Calculated properties

## Mo((CH₃)₃CN)2(N(CH₃)₂)2* → Mo((CH₃)₃CN)(N(CH₃)₂)2* + (CH₃)₃CN* on Mo(321) at an Al precoverage of 5.4 nm⁻², surface cell area 1.67 nm²
rev-vdW-DF2 results
dTS(Mo-N), breaking bond: 2.30 Å
ν_imag of the transition state (magnitude, slab frozen): 25 cm-1
transition-state net Bader charge of the adsorbate: -2.16 e
ZPE difference between transition state and initial state: -0.13 eV